At the DFT (r2SCAN) level, (100) cleavage through a layer of substitutional Zn on Cu sites in cubic Cu (space group Fm-3m) (Γ_Zn = 3.92 nm⁻² (1 per 4 primitive 2D cells), cell charge q = 0, cleaved between atomic planes spaced by 1.79 Å) (remark: this method missed its lab check) shows a change in relaxed work of separation per Zn atom (bulk-to-surface segregation energy, negative if embrittling) of -0.29 eV and a relative change in relaxed W_sep vs. the pure crystal of -5.2 %.